Simulation summary

- Langmuir–Hinshelwood step CH3OH* + F* → CH3O* + HF* on the (110) surface of Mo precovered with 7.1 F per nm², 1.12 nm² surface supercell: optB88-vdW//rev-vdW-DF2 (remark: the same calculation in rev-vdW-DF2 missed its lab check on clean surfaces' barriers; the layer rearranges into a higher form than its reference, and a lower one may exist) Ea relative to separately adsorbed reactants 0.49 eV, ΔΔE_TS (covered − clean, each vs. gas phase) 0.25 eV
- reaction Ru(EtCp)2* + O* → Ru(cyclo[C(CH2CH3)CCHCHCH])(EtCp)* + OH* on Ru(10-15): rev-vdW-DF2 (remark: this method missed its lab check) Ea relative to separately adsorbed reactants 1.27 eV
- reaction Rh(acac)3* + H* → Rh(acac)2* + Hacac* on Rh(111) precovered with 5.1 H per nm², 1.57 nm² cell, Hacac: acetylacetone (enol), acac: acetylacetonate: RPBE//rev-vdW-DF2 (remark: the barrier may be too low, as DFT didn't follow the whole path; DFT didn't follow the whole path) Ea relative to separately adsorbed reactants 1.29 eV
- acac* + H2O* → Hacac* + OH* on Ir(211), Hacac: acetylacetone (enol), acac: acetylacetonate: RPBE//rev-vdW-DF2 Ea relative to separately adsorbed reactants 0.39 eV
- reaction TiCpCl2* + AlH3Cl* → TiHCpCl2* + AlH2Cl* on Al-terminated γ-TiAl(110): optB88-vdW//rev-vdW-DF2 (remark: the same calculation in rev-vdW-DF2 missed its lab check; a bond is so stretched that an adsorbate may be little more than its pieces; the barrier may be far too high, as the path may not begin at the reactant's lowest pose; further bonds break past the saddle) Ea relative to separately adsorbed reactants 0.38 eV